Simulation summary

fluorinated monoclinic HfO2(-111), with 18.3 F per nm², reaction HfH2* + F* + H2(g) → HfH3* + HF(g) at a top Hf atom (originally bonded to 6 F; already out on the surface, 6.3 Å from its lattice site), in a rebuilt form of the surface, 1.31 nm² cell | r2SCAN+rVV10 (remark: not checked against measurements; includes a rearrangement of the surface; the surface has many rebuilt forms, and lower ones may exist; the surface is metastable, as it has a lower form) | reaction energy for uptake of the ligand: 1.79 eV
β-ZrF₄(100) with one added ZrF₄ unit, reaction Zr(acnac)* + F* + Hacnac(g) → Zr(acnac)2* + HF(g) (acnac = 4-iminopent-2-en-2-olate) at the added Zr atom (originally bonded to 6 F), periodic surface cell, 1.54 nm² in area | r2SCAN+rVV10 (remark: not checked against measurements) | reaction energy for uptake of the ligand: -0.56 eV